Task: estimate the HSE06 result for amorphous indium gallium zinc oxide (In:Ga:Zn = 1:1:2 in atomic ratio) with interstitial chlorine (at a site where it rests at charge -1 as a chloride ion, with Cl bonded to In at 2.59 Å, Zn at 2.71 Å, In at 2.90 Å, Fermi level at the conduction band minimum, against ½Cl2) (remark: a learned potential made the glass; not checked against measurements; one site in one model).
Answer: defect formation energy E^f[X^q] for q = -1 -1.23 eV